The ruthenium impurity atom on the (111) facet of copper (No. 225) (non-reconstructed (557) vicinal, terraces 12.4 Å across bounded by close-packed type-A steps (square-faceted risers), Ru line density 1 per 7.6 Å of step) was studied in RPBE on rescaled PBEsol geometries (remark: not checked against measurements), where its binding energy to the step (from its best terrace site to its best step site, positive if it gathers at steps) equals 0.09 eV, its change in the step energy per length (on moving the Ru from the terrace to the step) equals -11 meV/Å, its log10 of the ratio of its best step site's occupancy to its best terrace site's (dilute Boltzmann estimate at 25 °C) equals 1.5, its log10 of the ratio of its best step site's occupancy to its best terrace site's (dilute Boltzmann estimate at 200 °C) equals 0.9 and its log10 of the ratio of its best step site's occupancy to its best terrace site's (dilute Boltzmann estimate at 400 °C) equals 0.7.